With AM05, we obtain for In-site Sn (SnIn) (site 2 of 4) in In4NAs3 (space group P21) (on 1 of 16 sublattice sites) (remark: doubtful: the moment doesn't fit the electron count, so bands are partly filled on this k-mesh) a net spin moment of the cell of 0.740 μB and a largest spin moment on one atom of 0.095 μB.
Calculations on a neutral Ba vacancy (VBa) in BaMnCO3F2 (space group P63/m) (calculated in a cell of 48 atoms) with r²SCAN yield a net spin moment of the cell of 28 μB.
With LAK, we obtain for a neutral N vacancy (VN) (site 6 of 8) in Ge3Si3N8 (space group Cc) (calculated in a cell of 28 atoms) a net spin moment of the cell of 1 μB and a largest spin moment on one atom of 0.194 μB.
With MGGAC, we obtain for a neutral Y vacancy (next to 2 N and 4 O) in Y3NO3 (space group R-3m) (28-atom cell) (remark: doubtful: the moment doesn't fit the electron count, so bands are partly filled on this k-mesh) a net spin moment of the cell of 2.447 μB and a largest spin moment on one atom of 0.731 μB.
With WC, we obtain for Al-site Fe (FeAl) in chalcopyrite silver aluminium telluride (on 1 of 8 sublattice sites) a net spin moment of the cell of 5 μB and a largest spin moment on one atom of 3.561 μB.
Calculations on Re substituting for Mg in MgSiO3 post-perovskite (space group Cmcm) (16.7% Re) with optB88-vdW yield a net spin moment of the cell of 1 μB and a largest spin moment on one atom of 0.862 μB.
Calculations on Mo-site W (WMo) in lacunar spinel Mo4AlS8 (space group F-43m) (on 1 of 8 sublattice sites) with HSE06 yield a net spin moment of the cell of 2 μB and a largest spin moment on one atom of 0.241 μB.
With r²SCAN+D4, we obtain for the neutral Cl self-interstitial (Cl_i) in Cd3AsCl2Br (space group Pm) (calculated in a cell of 28 atoms) a net spin moment of the cell of 1 μB and a largest spin moment on one atom of 0.257 μB.
With AM05, we obtain for In-site Ta (TaIn) in roquesite (copper indium disulfide) (on 1 of 8 sublattice sites) (remark: doubtful: the moment doesn't fit the electron count, so bands are partly filled on this k-mesh) a net spin moment of the cell of 1.778 μB and a largest spin moment on one atom of 0.948 μB.
With PBEsol, we obtain for a neutral S vacancy (VS) in spinel Sc2MnS4 (calculated in a cell of 28 atoms) (remark: not the ground state; doubtful: the moment doesn't fit the electron count, so bands are partly filled on this k-mesh) a net spin moment of the cell of 18.11 μB and a largest spin moment on one atom of 4.050 μB.
With PBEsol, we obtain for Al-site Pb (PbAl) in LiZn2AlO4 (space group I-42m) (on 1 of 5 sublattice sites) a net spin moment of the cell of 0.926 μB and a largest spin moment on one atom of 0.144 μB.
With r²SCANh, we obtain for a neutral In vacancy (VIn) (site 4 of 5) in In5GaAs3Sb3 (space group P3m1) (calculated in a cell of 36 atoms) (remark: doubtful) a net spin moment of the cell of 1 μB.